Simulation summary

## amorphous InGaZnO_x (In/Ga/Zn molar ratio 1/3/6), Ga atom (bonded to 4 O; 3.75 Å from the defect) at an O vacancy holding one H (charge +1; as H on metal; the missing O was bonded to 4 Zn; nearest metals Zn at 2.0 Å, Zn at 2.0 Å, Zn at 2.9 Å, Zn at 2.9 Å and Zn at 3.3 Å)
DFT (r2SCAN) results
remark: not checked against measurements; a learned potential made the glass; without the cell's charged background, about 0.2 eV higher per unit of positive charge; with the core hole its sign may differ
Ga 1s binding energy shift without final-state effects, relative to the Ga average in the defect-free film: 0.29 eV
initial-state Ga 1s core-level binding energy shift relative to the same atom in the defect-free structure: 0.02 eV

## 4-atom antimony cluster supported on bare β-Si<sub>3</sub>N<sub>4</sub>(0001), lowest form found, unreacted with the surface
r2SCAN+rVV10 results
remark: this method missed its lab check; the surface is metastable, as it has a lower form
binding energy per atom relative to isolated adatoms (positive = bound): 0.90 eV
average binding energy per atom of the supported cluster, free-atom reference (positive = bound): 3.97 eV
dissociation energy into adsorbed 2-atom and 2-atom clusters: 0.84 eV

## beta-Ga<sub>2</sub>O<sub>3</sub>, N<sub>O</sub>-Li<sub>i</sub> complex, charge +1, spin 1/2, on the O site with 3 Ga at a mean 1.87 Å, about C1 symmetry, nucleus: O with 3 Ga at 1.84 to 1.96 Å, 2.69 Å from the atom with the most spin
DD-PBE0 on HSE06 geometries results
isotropic ¹⁷O HFCC: -19.9 MHz
anisotropic ¹⁷O hyperfine coupling constant b (A∥ = a + 2b): -8.64 MHz
¹⁷O C<sub>Q</sub>: 5.71 MHz
site spin magnetisation (Voronoi-cell integration): 0.048 electrons

## MFM capacitor at V = 0 (film: Pca21 ZrO<sub>2</sub> (111), both electrodes: Ru (0001)), 6 cation planes thick, hcp Ru strained to fit the film, abrupt single-domain model, polarization counted from cubic fluorite, with 1/2 H added for each outermost cation at its top interface
RPBE on r2SCAN+rVV10 geometries results
remark: not checked against measurements
difference in average electron barrier height of the two interfaces (polarization up minus down): -0.10 eV
ΔE (P<sub>up</sub> state minus P<sub>down</sub> state): -0.16 J m⁻²

## Si(100)-(2×1) with one Si–OH and one Si–H on every dimer (same-side OH ordering along the row), reaction O-H* + O-GaMe2* → (O)2GaMe* + CH4 (later ligand exchange; following O-H* + GaMe3 → O-GaMe2* + CH4; the grafted Ga is bonded to one O and one OH of the surface), 1.18 nm² cell
transition-state theory on r2SCAN+rVV10 results
remark: this method missed its lab check on barriers
lg(k/s⁻¹) for passage through the transition state at 100 °C: -0.4
lg(k/s⁻¹) for passage through the transition state at 200 °C: 2.3
lg(k/s⁻¹) for passage through the transition state at 300 °C: 4.1
lg(k/s⁻¹) for passage through the transition state at 400 °C: 5.3

## amorphous GeS2, reaction S-S + CH3OH → S-OCH3 + H-S of one molecule with one S-S bond, at one 2.06 Å bond picked for a low transition state, with the attacked S bonded to 1 S and 1 Ge, and the leaving S to 1 S and 1 Ge at an angle of 100° to the bond, at the transition state
r2SCAN+rVV10 results
remark: a learned potential made the glass; other bonds change too; the highest of 2 saddles; a higher saddle may lie on the way
imaginary frequency (rest of the glass fixed): 653 cm^-1
distance d between the S at the site of attack and the leaving S: 2.09 angstrom
separation between the S under attack and the incoming molecule's O: 2.78 angstrom
distance d(O–H) between the molecule's O and the H being transferred: 1.49 angstrom
r(leaving S···transferred H): 1.49 angstrom

## zinc blende GaSb [F-43m], Sb vacancy, charge +3, no free-carrier scattering
r2SCAN + T-matrix and Boltzmann transport results
remark: this method missed its lab check on dopants that give free carriers; the defect's scattering is probably a little low; a lower structure may have been missed; this charge state may not be the stable one
critical defect concentration for a 10% drop in κ<sub>L</sub> at 300 K: 1.4e+18 cm^-3
critical defect concentration for a 50% drop in κ<sub>L</sub> at 300 K: 2.1e+19 cm^-3

## bare rutile TiO<sub>2</sub>(110), ordered monolayer of the alcohol C8H18O (R-OH → RO* + H*, R = octyl, H* on a surface anion), 2.61 molecules per nm², 1 per cell
r2SCAN+rVV10 on rev-vdW-DF2 geometries results
remark: this kind of calculation missed its lab check; sensitive to the slab's thickness; such changes were mostly too negative
change in work function after coating, taken as the vacuum-level step with band bending neglected: -1.33 eV

## gaseous Ru(NH2), name: amidoruthenium
binary-encounter-Bethe (BEB) theory on G0W0 levels//ωB97X-D3(BJ) results
remark: not checked against measurements
maximum total electron ionization cross section σ<sub>max</sub>: 11.6 Å²
electron energy at the ionization cross section maximum: 66 eV

## Si-O bond cleavage in Si(OH)<sub>3</sub>-OH by HF<sub>2</sub>⁻ in aqueous solution, 6 further explicit waters, etchant at 1 mol/L, associative path
PBE0-D3(BJ)/SMD//B3LYP-D4 results
remark: this method missed its lab check
complexation free energy at 25 °C (reactant complex minus separated reactants): 9.6 kJ/mol
G<sub>rel</sub> of the 1st TS (forming Si–F bond, 25 °C, zero at separated reactants): 50.8 kJ/mol
Gibbs energy change from the separated reactants to the first intermediate (adduct) at 25 °C: 38.4 kJ/mol
relative free energy at 25 °C of the adduct formed as the second intermediate, with the sum of the isolated reactants set to zero: 26.0 kJ/mol
free energy at 25 °C of the third activated complex (cleavage of the Si-O bond) with the separated reactants taken as zero: 32.8 kJ/mol
free energy of the product complex with respect to the isolated reactants at 25 °C: -8.2 kJ/mol

## As dangling bond (backed by one Al, one Ga and one In) with added S near the interface of Al<sub>2</sub>O<sub>3</sub> on As-terminated In<sub>0.5</sub>Ga<sub>0.5</sub>As(001), 0.8 Å into the In0.5Ga0.5As from interface 2, the lower As-terminated (001) face of In0.5Ga0.5As against Al2O3
hybrid DFT (HSE06) results
remark: one site in one model; the passivant also bonds to other atoms
net spin magnetic moment in charge state -1: 0.00 μ_B
nearest-neighbour distance of the S atom (S–As), q = -1: 2.308 angstrom
net atomic charge on the S atom from IAO population analysis, charge state -1: -0.22 e

## Si3Ge (P-4m2) with Pb on 12.5% of the Ge sites (1.5×10²¹ cm⁻³), ordered alloy, periodic array of neutral dopants, at the undoped r2SCAN lattice, no spin-orbit coupling
HSE06 on r2SCAN geometries results
remark: not checked against measurements
energy of the conduction-band valley at fractional position 0.33 along the Γ→Z line relative to the conduction-band minimum, undoped host: 0.180 eV
doping-induced change in the energy of the conduction valley at 0.33 of the way along Γ→Z relative to the CBM: 0.101 eV

## nickel interstitial in amorphous SiBCN with 8% hydrogen, charge +2, mean over cells' lowest sites
DFT (r2SCAN) results
remark: this method missed its lab check; the glass is a bond-switching model; the guest binds to a flaw of the glass in some cells; an electronic state is unsure
minimum interatomic distance to Ni: 1.92 angstrom

## clean W(110), W atom (in F4W; bonded to 4 F, and to W of the surface) of the adsorbed product of the step WF5* → WF4* + F* (earlier: WF6 dissociates at its bond to F), coverage 0.88 per nm²
PBEsol ΔSCF on r2SCAN+rVV10 geometries results
remark: not checked against measurements; the product may have lower forms; less sure for a transition metal in a compound
XPS chemical shift of W 4f7/2 vs. W bonded to 6 F in WF<sub>6</sub>(g) (adsorbate-free surface work function added): -7.46 eV

## the aqueous cleavage of the Zr-N bond of ZrF3-NHZr(OH)3 (a cluster model of the oxidised surface of a nitride of Zr) by water, 3 further explicit waters, in pure water, hydrolysis
ωB97M-V/SMD//B3LYP-D4 results
remark: this method missed its lab check; includes the metal's uptake of water; the metal may hold too few waters; forms with a further bridge, which can be much lower, were left out
transition-state Gibbs energy with respect to the separated reactants (Zr–N scission, 25 °C): -118.4 kJ/mol

## trigonal Ni<sub>2</sub>Al<sub>3</sub> [P-3m1], vacancy-mediated La diffusion, on Ni's site, paired with a vacancy of Ni
optB86b-vdW on r2SCAN geometries results
remark: the same calculation in r2SCAN missed its lab check; an upper bound
Q at fixed vacancy concentration: 1.87 eV